First-principles data

## α-cristobalite SiO2(101) with OSiMe3 and OH coverages of 2.4 and 2.4 nm⁻², C atom (in C2H2; bonded to H and C, and to C of the surface) of reacted C2H2 (turned into C3H5 (with CH3 from the slab, on Si)), 0.61 nm⁻² coverage
HSE06 ΔSCF on r²SCAN+rVV10 geometries results
remark: not checked against measurements; one of several forms of this termination; other products may be lower
shift in carbon 1s binding energy from that of carbon bonded to hydrogen and carbon in C2H2 vapor: -2.10 eV